First-principles data

GeSbTe3 in R-3; vdW-DF-cx; theoretical ΔE (lowest direct gap − fundamental gap, free-standing 1L) 0.41 eV; isolated-layer ionization energy IE (work function if metallic) 4.99 eV; ΔE_vac across an isolated layer 0.00 eV; theoretical bandgap difference ΔEg (isolated layer minus bulk crystal) 0.74 eV; areal magnetization of an isolated monolayer 0 μB per nm²
AgInSnS4 in Imma; r²SCAN; net magnetic moment μ 0.0 μB per atom
Cs2CeO3 in Cmc21; TASK; theoretical TASK lowest direct band gap minus fundamental band gap 0.00 eV
orthorhombic chromium monoboride; the RPA on formation and cohesion (on r²SCAN's orbitals); ACFDT-RPA formation energy -0.48 eV/atom; cohesive energy in the random-phase approximation 5.09 eV/atom [lab value: formation enthalpy = -78.9 kJ/mol (orthorhombic, 298 K)]